At the PBEsol on HSE06 geometries level, the complex formed by the fluorine interstitial and a germanium vacancy in Ge (at the measured lattice, charge -1, spin 1, about Cs symmetry, nucleus: Ge with 3 Ge at 2.47 to 2.53 Å, 3.36 Å from the atom with the most spin) (remark: the ground state is unsure; probably depends on the cell's size; not a gapped ground state in this method; the isotropic part lacks core polarization) shows an isotropic component of the germanium-73 hyperfine tensor of -94.0 MHz and a b(⁷³Ge) (hyperfine tensor with A∥ = a + 2b) of -1.89 MHz.